Simulation summary

* surface decomposition of SiHCl* to SiCl* + H* on the Si termination of tetragonal-phase MoSi2(112): harmonic transition-state theory on RPBE//rev-vdW-DF2 (remark: the surface itself rearranges; the barrier may be too low, as DFT didn't follow the whole path) base-10 logarithm of the per-site reverse rate constant in s⁻¹ at 300 °C and unit coverages 5.9
* surface decomposition of SiI3CH3* to SiI2CH3* + I* on the Si termination of tetragonal-phase WSi2(112): harmonic transition-state theory on RPBE//rev-vdW-DF2 base-10 logarithm of the per-site reverse rate constant in s⁻¹ at 300 °C and unit coverages -3.3, log10 of the fraction of gas-phase collisions with the surface that lead to reaction at 300 °C -10.0
* SiCl2I* decomposition to SiCl2* + I* on the Si termination of C49-TiSi2(021) in the a < c < b cell setting: harmonic transition-state theory on rev-vdW-DF2 (remark: this method missed its lab check on barriers) base-10 logarithm of the per-site reverse rate constant in s⁻¹ at 300 °C and unit coverages 3.4
* surface reaction MoHO2I_ads → MoO2I_ads + H_ads on single-crystal Mo(110): harmonic transition-state theory on RPBE//rev-vdW-DF2 (remark: a bond is so stretched that an adsorbate may be little more than its pieces) base-10 logarithm of the per-site reverse rate constant in s⁻¹ at 300 °C and unit coverages 8.0
* step in which adsorbed CH3CH2OH and adsorbed F react to give adsorbed CH3CH2O and adsorbed HF on Rh(111): harmonic transition-state theory on optB88-vdW//rev-vdW-DF2 (remark: the same calculation in rev-vdW-DF2 missed its lab check on barriers) base-10 logarithm of the per-site reverse rate constant in s⁻¹ at 300 °C and unit coverages 11.4
* the reaction CoH(PF3)2* → CoH(PF3)* + PF3* on Al/Co-terminated CoAl(110): harmonic transition-state theory on r2SCAN+rVV10//rev-vdW-DF2 (remark: the same calculation in rev-vdW-DF2 missed its lab check on barriers; a ligand is bound by another atom than usual; the energy of spin polarization is rev-vdW-DF2's; the program warned about an electronic state; may be too high, as its change with spin is borrowed; no saddle, as the path falls straight to the products; the slab's lower magnetic state isn't used) base-10 logarithm of the per-site reverse rate constant in s⁻¹ at 300 °C and unit coverages 6.6
* Co(CH2CHCH)(CO)3* fragmentation step giving Co(CO)3* + CH2CHCH* on an Co(0001) slab: harmonic transition-state theory on r2SCAN+rVV10//rev-vdW-DF2 (remark: the same calculation in rev-vdW-DF2 missed its lab check on barriers; a ligand is bound by another atom than usual; its magnetic state may differ from rev-vdW-DF2's; the saddle is mainly another motion than the bond's breaking) base-10 logarithm of the per-site reverse rate constant in s⁻¹ at 300 °C and unit coverages 7.7
* reaction NO* → N* + O* on Sc/Si-terminated ScSi(010) (axes c < a < b): harmonic transition-state theory on RPBE//rev-vdW-DF2 (remark: the program warned about an electronic state) base-10 logarithm of the per-site reverse rate constant in s⁻¹ at 300 °C and unit coverages -7.7
* the reaction Ru(EtCp)(dmpd)* + O* → Ru(cyclo[C(CHCH3)CHCHCHCH])(dmpd)* + OH* on Ru(0001), dmpd: 2,4-dimethylpentadienyl: harmonic transition-state theory on r2SCAN+rVV10//rev-vdW-DF2 (remark: the same calculation in rev-vdW-DF2 missed its lab check on barriers; no saddle, and the path may rise further) base-10 logarithm of the per-site reverse rate constant in s⁻¹ at 300 °C and unit coverages -19.4
* the reaction HBr* → Br* + H* on Al/Sc-terminated Al3Sc(111): harmonic transition-state theory on r2SCAN+rVV10//rev-vdW-DF2 (remark: the same calculation in rev-vdW-DF2 missed its lab check on barriers; the saddle is mainly another motion than the bond's breaking) base-10 logarithm of the per-site reverse rate constant in s⁻¹ at 300 °C and unit coverages -3.7, log10 of the fraction of gas-phase collisions with the surface that lead to reaction at 300 °C 0.0
* the reaction AlH2I* → AlHI* + H* on Cu(111): harmonic transition-state theory on optB88-vdW//rev-vdW-DF2 (remark: the same calculation in rev-vdW-DF2 missed its lab check on barriers; an adsorbate has partly split) base-10 logarithm of the per-site reverse rate constant in s⁻¹ at 300 °C and unit coverages 11.8
* reaction IrCp(CO)2* + O* → IrCp(CO)* + CO2* on Ir(111): harmonic transition-state theory on optB88-vdW//rev-vdW-DF2 (remark: the same calculation in rev-vdW-DF2 missed its lab check on barriers; a lower minimum than the products' lies just after the saddle; only an estimate, as no saddle converged) base-10 logarithm of the per-site reverse rate constant in s⁻¹ at 300 °C and unit coverages 7.0